Within r2SCAN meta-GGA, K2Ni2C12O12·2H2O in P21/c is found to have an energy of formation of -1.02 eV per atom.

Pt3Rh in I4/mmm was studied in r2SCAN meta-GGA, where its energy of formation equals -0.02 eV per atom.